DFT results

| formula | symmetry | functional | formation energy per atom [eV/atom] |
|---|---|---|---|
| double perovskite La2LiNbO6 | - | DFT-r2SCAN | -3.39 |
| AlMg2Ni2 | Immm, no. 71 | RPA@r2SCAN | -0.28 |
| Ba2SrCaS4 | P-1 | DFT-r2SCAN | -2.39 |
| CN2O2Y2 | P-3m1, no. 164 | DFT-r2SCAN | -2.47 |